First-principles data

r²SCAN+rVV10, against HSE06's band edges run on GeSe2 (space group Fdd2), In on Ge's site finished: trap depth of the deepest defect level, relative to the nearest band edge = 0.69 eV, indium acceptor depth relative to the valence band edge = 0.69 eV
DFT (r2SCAN) run on glaserite-type Rb3YV2O8 finished: average volume per atom = 17.5 A^3/atom
DFT (r2SCAN) run on orthorhombic Y2 Zn3 (space group Immm, orthorhombic), (0 1 1) facet finished: workfunction = 2.99 eV
DFT (r2SCAN) run on rock-salt PrBi finished: shear modulus = 32 GPa, elastic modulus = 80 GPa
HSE06, as a correction to r²SCAN+rVV10 run on rhombohedral Bi2Te3, (0001) facet finished: ionization energy I from DFT-HSE06 = 5.29 eV, depth of the HSE06 conduction band minimum below the vacuum level = 4.44 eV [experiment: Bi2Te3 (R-3m): ionisation energy = 5.3 eV (photoemission threshold), electron affinity = 5.2 eV]
hybrid DFT (HSE06) run on monoclinic Mg1 O6 Sr2 Te1 (space group C2/m, monoclinic) finished: total magnetic moment per atom = 0.00 μ_B/atom
DFT (r2SCAN) run on tetragonal Ce1 Pd2 Si2 (space group I4/mmm, tetragonal) finished: total magnetic moment per atom = 0.00 μ_B/atom
DFT (r2SCAN) run on trigonal Bi9 Li1 O26 Si6 (space group P3, trigonal) finished: enthalpy of formation = -2.09 eV atom⁻¹